Calculated properties

At the revTPSS level, Sr2HfRuO6 (I4/m) shows a mean density of states in a window of roughly ±0.2 eV centred on EF of 0.260 states/eV per atom, a DOS spin polarization near EF of -99.60 % and a maximum local spin moment of 1.419 μ_B. At the PBEsol level, copper(II) sulphide (CuS) (No. 131) (+2% (001) biaxial strain) shows a mean density of states in a window of roughly ±0.2 eV centred on EF of 0.383 states/eV per atom, a Fermi velocity averaged over the Fermi surface of 6.409 10⁵ m/s and a ΔE vs. the undeformed cell of 3.448 meV atom⁻¹. At the PBEsol level, Pt5TlSi (P4/mmm) (+1.5% biaxial strain in the (001) plane) shows a mean density of states in a window of roughly ±0.2 eV centred on EF of 0.528 states/eV per atom, a ΔE vs. the undeformed cell of 6.889 meV atom⁻¹ and a mean in-plane stress σ∥ (positive = tensile) of 4.376 GPa. At the PBE level, InAl3C3 (No. 187) shows a mean density of states in a window of roughly ±0.2 eV centred on EF of 0.253 states/eV per atom. At the r2SCAN level, Ag3Cu2NiSn2 (No. 25) ((001)-plane biaxial strain: -2.25%, cell clamped out of plane) shows a mean density of states in a window of roughly ±0.2 eV centred on EF of 0.320 states/eV per atom, a ΔE vs. the undeformed cell of 14.49 meV atom⁻¹ and a mean in-plane stress σ∥ (positive = tensile) of -6.530 GPa. At the r2SCAN level, Ti2CoCu (No. 123) shows a mean density of states in a window of roughly ±0.2 eV centred on EF of 0.711 states/eV per atom and a Fermi velocity averaged over the Fermi surface of 3.270 10⁵ m/s. According to PBE, Pb2GeSi5 (No. 35) (+1.6% uniaxial strain parallel to [001]) (remark: doubtful) has a mean density of states in a window of roughly ±0.2 eV centred on EF of 0.086 states/eV per atom. At the PBE+D3 level, Si5C4Ge (No. 8) (-0.5% uniaxial strain parallel to [100]) shows a mean density of states in a window of roughly ±0.2 eV centred on EF of 0.103 states/eV per atom. At the r2SCAN level, rock-salt SiC (Fm-3m) shows a mean density of states in a window of roughly ±0.2 eV centred on EF of 0.099 states/eV per atom and a relative total energy (P63mc phase taken as zero) of 833.9 meV atom⁻¹. At the r2SCAN level, cupric telluride (CuTe) (No. 216) shows a mean density of states in a window of roughly ±0.2 eV centred on EF of 0.735 states/eV per atom, a Fermi velocity averaged over the Fermi surface of 6.324 10⁵ m/s, a polycrystalline shear modulus in the Voigt-Reuss-Hill approximation of 8.21 GPa, a modulus of elasticity (Hill average) of 23.59 GPa, a single-crystal elastic constant C11 of 67.36 GPa and a single-crystal elastic constant C12 of 59.78 GPa. At the PBEsol level, MoIr (No. 221) shows a mean density of states in a window of roughly ±0.2 eV centred on EF of 1.903 states/eV per atom, a Fermi velocity averaged over the Fermi surface of 4.006 10⁵ m/s and a relative total energy (P-3m1 phase taken as zero) of 238.3 meV atom⁻¹. At the SCAN level, CeAg2P2 (P4/nmm) (remark: doubtful) shows a mean density of states in a window of roughly ±0.2 eV centred on EF of 1.464 states/eV per atom and a DOS spin polarization near EF of 85.26 %.